Titanium at an interstitial site in ordered In0.5Al0.5P in P-4m2 was studied in HSE, where its nearest-neighbor Ti-P distance (charge state +3) equals 2.41 Å, its nearest-neighbor Ti-P distance (charge state +2) equals 2.42 Å, its nearest-neighbor Ti-Al distance (charge state +1) equals 2.64 Å and its nearest-neighbor Ti-P distance (charge state 0) equals 2.52 Å.

The band of the rock of CH3 bonded to C (mixed with the C-C stretch of CH2 bonded to C and Si; wag of CH2 bonded to C and Si; one mode per cell) at the reacting site after the step O-H* + Si(nPr)Cl3 → O-Si(nPr)Cl2* + HCl on amorphous SiO2 with 4.1 OH per nm² (1.5 nm² cell) was studied in GGA-PBEsol (remark: not checked against measurements; one small patch, and a learned potential made the glass; the product may have lower forms), where its IR intensity per cell with the field normal to the surface equals 2.9 km/mol.

polar orthorhombic Hf0.5Zr0.5O2 (space group Pca2₁) ((011) thin film, in-plane biaxial strain -3%, one Hf16Zr16O64 quasirandom supercell, homogeneous ferroelectric switching along the polar/spacer layer-exchange path) was studied in HSE06 on r2SCAN+rVV10 geometries, where its calculated band gap (at the transition state) equals 5.83 eV.

Within r2SCAN on HSE06 geometries, a defect pair of copper at an interstitial site and silicon incorporated on the hafnium sublattice in baddeleyite-type hafnium oxide (charge +2, spin 1/2, about C1 symmetry, nucleus: Cu with 5 O at 1.91 to 2.24 Å, 1 Si at 2.52 Å and 1 Hf at 2.74 Å, part of the defect and with the most spin) (remark: transition-metal guests' couplings missed their lab check; the orbital term is left out, and may be large) is found to have an axial hyperfine parameter b of copper-63 (A∥ = a_iso + 2b) of -234 MHz.

Pt3Ge2 in Cmcm was studied in r²SCAN (remark: not checked against measurements; the lattice has imaginary phonons at 295 K in one or more functionals), where its a-axis ρ₀λ figure of merit in the constant-mean-free-path approximation equals 9.17 ×10⁻¹⁶ Ω m², its product of bulk resistivity and electron mean free path for current along b, with constant mean free path equals 16.6 ×10⁻¹⁶ Ω m², its (ρ₀λ)_c, constant mean free path equals 16.4 ×10⁻¹⁶ Ω m² and its direction-averaged ρ₀λ product (constant mean free path approximation) equals 13.0 ×10⁻¹⁶ Ω m².

F on O's site next to F on O's site in HfZrO4 in Pc (polar orthorhombic phase, Hf and Zr in alternate (001) planes, charge +1, spin 1/2, on the O site with 1 Hf and 2 Zr at a mean 2.11 Å and the O site with 2 Hf and 1 Zr at a mean 2.11 Å, about C1 symmetry, nucleus: Zr with 7 O at 2.03 to 2.30 Å, 3.47 Å from the atom with the most spin) was studied in DD-PBE0 on HSE06 geometries (remark: not checked against measurements; this charge is never the stable one), where its ⁹¹Zr quadrupole coupling constant CQ equals 23.3 MHz.

Within HSE, Ge on Al's site next to Hf on Al's site in wurtzite AlN in P63mc (in its lowest form at each charge) (remark: not checked against measurements) is found to have a (0/-1) acceptor level above the valence band of 4.72 eV, a pressure dependence of the (0/-1) level above EV, d(ET − EV)/dP of 7 meV/GPa and a linear pressure coefficient of E_CBM − ε(0/-1) of 37 meV/GPa.

Within a mean-field microkinetic model on optB88-vdW//rev-vdW-DF2 (worse than guessing on published processes), thermal ALD, Cu(hfac)2 → H2, Cu on Cu(111) (doses: 10 Pa for 2 s then 100 Pa for 10 s, with 5 s purges, hfac: hexafluoroacetylacetonate) (remark: this model missed its lab check; the precursor already loosens a ligand as it lands; the model has no sink for the precursor's carbon, so any that stays limits growth; no growth of Cu; that may be false, as this functional puts deposition too far uphill) is found to have a net growth per cycle (GPC) of Cu at 100 °C of 0.063 atoms/nm².

A defect pair of substitutional selenium and substitutional platinum in silicon (M_tot = 0 μ_B at q = +2, M_tot = 1 μ_B at q = +1) was studied in HISS + one-dimensional multiphonon theory with HSE06 coupling (remark: such values missed their lab check badly, and real capture can be far faster), where its hole capture cross section by direct multiphonon emission at room temperature for the defect in charge state +1 equals 3.1e-17 cm².

the reactant complex of the gas-phase protolysis W(CH3O)Cl4 + CH3OH → W(CH3O)2Cl3 + HCl (doublet) was studied in r2SCAN-D4//ωB97X-D3(BJ) (remark: not checked against measurements; strong spin-orbit coupling is left out), where its H_rel (298 K, separated reactants as zero) equals -87.0 kJ mol⁻¹.

Within harmonic transition-state theory on RPBE//rev-vdW-DF2, the reaction TiF4* → TiF3* + F* on Al-terminated γ-TiAl(110) precovered with 3.7 CH3CH(CH2)CH3 per nm² (supercell area of 1.37 nm²) (remark: the surface itself rearranges; may include a further rebuilding of the surface; may be too fast, as any rise to the separated fragments isn't counted) is found to have a log10 kf(200 °C) in s⁻¹ of 2.1, a log10 kf(300 °C) in s⁻¹ of 4.1 and a log10 kf(400 °C) in s⁻¹ of 5.4.

Within r2SCAN+rVV10, an O vacancy near the interface of amorphous Al2O3 on SnO(001) (6.1 Å into the amorphous Al2O3 from interface 2, at a site bonded to 3 Al) (remark: one site in one model; one charge is only metastable; not converged with the cell's size; the same calculation in HSE06 missed its lab check) is found to have a +1/0 trap level above the SnO valence band edge of -0.11 eV.

O migration along the Σ9 (114)[1-10] symmetric tilt GB of bcc W was studied in GGA-PBEsol (remark: the same calculation in r2SCAN missed its lab check), where its ΔE_sub of O relative to the most stable O state there equals 1.16 eV and its relative stability of the O interstitial (energy above the lowest-energy O state there) equals 0.00 eV.

Within HSE06+D3(BJ)//r2SCAN+rVV10, Ag_2/TiO2(110) (rutile, clean surface) (lowest-energy structure found, unreacted with the surface) (remark: the same calculation in r2SCAN+rVV10 missed its lab check; depends on the slab's thickness) is found to have an E_bind per atom, free-atom reference (positive = stable) of 1.70 eV.

An O atom (neighbours Ga at 1.85 Å (which has 4 O), Zn at 1.96 Å (4 O), In at 2.21 Å (6 O)) in amorphous oxide with a metal composition of In:Ga:Zn = 1:2:1 (pristine, quenched model 7, 1 eV broadening, energies calibrated against the measured ZnO peak) was studied in LAK with a full core hole on r2SCAN geometries (remark: such values missed their lab check; a learned potential made the glass), where its leading-edge position of the O K-edge XAS at σ_abs = 0.25 Mb equals 532.19 eV, its O K-edge XAS intensity-weighted average energy (IWAE, 528–548 eV) equals 538.12 eV, its O K-edge XAS peak position (1st of 2 peaks) equals 534.5 eV and its O K-edge absorption peak energy (2nd of 2 peaks) equals 536.8 eV.

Pb on Ga's site in wurtzite GaN in P63mc (charge +1, atom: Ga with 4 N at 1.93 to 1.96 Å, 3.3 Å from the defect) was studied in HSE06 ΔSCF on r2SCAN geometries (remark: such values missed their lab check, which had only other elements), where its ΔBE(Ga 2p) vs. defect-free bulk equals 0.44 eV.

An O atom (bonded to 2 Ga and 2 Zn; 2.83 Å from the defect) at an O vacancy with one H 2.1 Å away (charge -1; as H on metal; the missing O was bonded to 2 Ga and 1 Zn; the metals nearest to the vacant site are Ga at 1.6 Å, Zn at 1.9 Å, Ga at 1.9 Å, Ga at 2.7 Å and Zn at 3.4 Å) in amorphous In-Ga-Zn oxide (In:Ga:Zn = 2:1:1) was studied in r²SCAN (remark: not checked against measurements; a learned potential made the glass; it may ionize in a larger cell; metals trap two of the electrons, and in HSE06 such forms are almost never as stable as charge +1; without the cell's charged background, about 0.2 eV higher per unit of positive charge; with the core hole its sign may differ), where its initial-state O 1s binding energy relative to the average for oxygen in the defect-free film equals 0.64 eV and its defect-induced initial-state shift in the O 1s binding energy of the same atom equals 0.23 eV.

Within r2SCAN+rVV10, the Zn_6 cluster on Mo(110) with a 1/2 ML (2×1) O overlayer in threefold hollows (most stable of the structures adsorbed flat) (remark: the flat form isn't level) is found to have a shortest Zn-Zn bond length in the cluster of 2.51 Å, a shortest adsorbate–O(surface) distance of 2.15 Å, a net Bader charge of the cluster of 0.89 e, a Hirshfeld-partitioned net spin moment on the supported cluster of 0.0 μB and an adhesion energy from a single-point free-cluster reference at the supported geometry (positive if bound) of 7.26 eV.

Within PBEsol on HSE06 geometries, an N vacancy (charge -1; 5.3 Å into the amorphous Si3N4 from the interface at the N face (000-1) of GaN; nearest its centre are Si at 1.3 Å, Si at 1.8 Å and Si at 1.9 Å) in a stack of Si3N4 on polar GaN surfaces (remark: atoms' shifts narrowly missed their lab check; one small model of the interface) is found to have an initial-state ΔBE(N 1s) due to the defect (single atom, lower ΔBE of 2 site types 3.0 Å from defect center) of -0.68 eV, a defect-induced initial-state N 1s binding-energy shift for one atom 3.0 Å from the defect center (higher-valued of 2 site types at that distance) of -0.56 eV, an initial-state Si 2p binding energy shift due to the defect, for a single atom 3.2 Å from the defect centre of -0.25 eV, an initial-state ΔBE(Si 2p) due to the defect (single atom, lower ΔBE of 2 site types 3.4 Å from defect center) of -0.56 eV and a defect-induced initial-state Si 2p binding-energy shift for one atom 3.4 Å from the defect center (higher-valued of 2 site types at that distance) of -0.33 eV.

Within r2SCAN+rVV10//rev-vdW-DF2, the elementary step SiH3N(CH3)2* → SiH2N(CH3)2* + H* on NiSi(111) (Ni/Si termination) precovered with 1.9 cyclopentadienyl (Cp) per nm² (supercell area of 1.54 nm²) (remark: the same calculation in rev-vdW-DF2 missed its lab check on clean surfaces' barriers; an adsorbed state may be short-lived; the saddle has no imaginary mode on a rigid slab; the saddle is mainly another motion than the bond's breaking) is found to have an activation barrier relative to the adsorbed reactant of 0.10 eV.

Within r²SCAN, the •Ga≡As3 defect near the HfO2/GaAs(110) interface (1.0 Å into the GaAs from interface 2, the lower (110) face of GaAs against HfO2, total charge 0, reaction: Ga• + NH3 → Ga-NH2 + H) (remark: one path at one site in one model; the released atom ends up bonded, not free; not checked against measurements) is found to have a backward barrier of 0.95 eV.

Platinum incorporated on the silicon sublattice in 4H-silicon carbide (4H polytype, charge +1, spin 1/2, on the hexagonal site of Si, about Cs symmetry, nucleus: C with 3 Si at 1.86 to 1.87 Å and 1 Pt at 2.07 Å, 2.07 Å from the atom with the most spin) was studied in PBEsol on HSE06 geometries, where its A_iso(¹³C) equals 28.1 MHz, its b(¹³C) (where A∥ = a + 2b) equals 18.4 MHz and its integrated spin magnetization in the atom's Voronoi volume equals 0.200 electrons.

the ligand-exchange pathway from InF3 + SiH2I2 to InF2I + SiH2FI in the gas phase was studied in ωB97X-D3(BJ), where its entropy change of the reaction at 298 K and 1 bar equals 11.4 J/(mol K) and its zero-point vibrational energy contribution to the heat of reaction equals 2.3 kJ mol⁻¹.

Within r2SCAN+rVV10, single H atom on free-standing 1L h-BN with a 21.8° 5–7 tilt grain boundary and B–B bonds (the relaxed defect's faces differ, one named the top side) (remark: r2SCAN+rVV10 missed the one such barrier measured) is found to have a transition-state energy for permeation relative to the free atom of 0.14 eV, a transition-state energy for passing through the sheet, relative to ½ H2 of 2.47 eV and a penetration TS energy referenced to an adatom on the defect-free sheet of 0.22 eV.

the gas-phase reaction Ga(CF3)Cl2 → GaCl2 + CF3 was studied in a collision-limit estimate on PBE0-D3(BJ) (remark: not checked against measurements), where its log10 of an upper bound on the high-pressure rate constant in s⁻¹ at 200 °C equals -9.8, its log10 of an upper bound on the high-pressure rate constant in s⁻¹ at 300 °C equals -4.8 and its log10 of an upper bound on the high-pressure rate constant in s⁻¹ at 400 °C equals -1.3.

the aqueous cleavage of the Si-O bond of SiF-O at a corner of the cage Si4O6, whose other corners bear H (a cluster model of SiO2) by water (helped by H3PO4) (3 further explicit waters, etchant at 1 mol/L, associative path) was studied in ωB97M-V/SMD//B3LYP-D4 (remark: this method missed its lab check), where its electronic energy ΔE of the product complex referenced to the free reactants equals -118.6 kJ mol⁻¹.

An O atom (bonded to 3 In and 1 Ga; 3.04 Å from the defect) at interstitial H (charge -1; as a hydroxyl; nearest metals In at 2.1 Å, In at 2.4 Å, In at 2.4 Å, In at 2.7 Å and In at 2.8 Å) in amorphous In-Ga oxide (In:Ga = 2:1) was studied in HSE06 on r2SCAN geometries (remark: such values missed their lab check; a learned potential made the glass; the structure isn't a minimum in HSE06; it may ionize in a larger cell; metals trap two of the electrons, and in HSE06 such forms are almost never as stable as charge +1), where its C_Q(¹⁷O) equals -1.62 MHz.

Vacancy-mediated gallium diffusion in niobium nitride in P-6m2 (replacing nitrogen, with a nitrogen-site vacancy as its partner) was studied in optB86b-vdW on r2SCAN geometries (remark: not checked against measurements; activation energies built on it missed their lab check), where its migration energy in the (001) plane equals 3.17 eV, its Em (3D), upper bound equals 5.55 eV and its energy of the highest solute–vacancy exchange transition state above the lowest-energy solute–vacancy pair equals 1.73 eV.

Within r²SCAN, an O atom (bonded to 2 In and 2 Zn; 2.97 Å from the defect) at an O vacancy holding one H (charge -1; as H on metal; the missing O was bonded to 3 In; nearest metals In at 1.7 Å, In at 2.0 Å, In at 2.3 Å, In at 2.9 Å and Zn at 3.4 Å) in amorphous In-Zn oxide (In:Zn = 5:1) (remark: such values missed their lab check; a learned potential made the glass; the structure isn't a minimum in HSE06; it may ionize in a larger cell; metals trap two of the electrons, and in HSE06 such forms are almost never as stable as charge +1) is found to have a C_Q(¹⁷O) of 2.33 MHz and a η (EFG) of 0.67.

Within r2SCAN+rVV10, an initially clean TiO2-ended tetragonal SrTiO3(001) slab in which 7.4 O nm⁻² have each been replaced by 2 F (1.21 nm² supercell) (remark: a rebuilt layer, which a real surface needn't reach; the slab may be too thin) is found to have a Q_Bader (mean, before modification) of surface Ti that ends up bonded to 1 added F of 2.34 e, an avg. Bader partial charge, surface Ti carrying 1 added F, after modification of 2.34 e, a ⟨d(Ti–O)⟩ of the intact back bonds before modification for surface Ti bonded to 1 of the added F atoms of 1.949 Å and a mean bond distance from surface Ti carrying 1 added F to its back-bonded O neighbours, intact bonds, after modification of 1.929 Å.

the cleavage of SiH4* into SiH3* and H* on the (100) face of Co/Si-terminated CoSi predosed with 3.2 Me-amd per square nanometre (1.56 nm² cell, Me-amd: N,N'-dimethylacetamidinate) was studied in RPBE//rev-vdW-DF2 (remark: the layer rearranges into a lower form than its reference; the layer has a lower arrangement that the search missed), where its reverse activation energy relative to the separately adsorbed products equals 0.69 eV.

Within transition-state theory on RPBE with r2SCAN+rVV10's prefactor, an individual Pb atom on the (100) surface of Rh (remark: the same calculation in r2SCAN+rVV10 missed its lab check on barriers) is found to have a surface-diffusion hop rate per path, lowest-barrier direction, 25 °C of 41000 s⁻¹, a surface-diffusion hop rate per path, lowest-barrier direction, 100 °C of 1.4e+06 s⁻¹, a surface-diffusion hop rate per path, lowest-barrier direction, 250 °C of 7.5e+07 s⁻¹ and a surface-diffusion hop rate per path, lowest-barrier direction, 400 °C of 6.9e+08 s⁻¹.